With DFT-LDA, we obtain for the (11-20) face of ordered Sc0.5Ga0.5N (#156) (6.7 Å slab) a VBM depth below vacuum of 4.6 eV.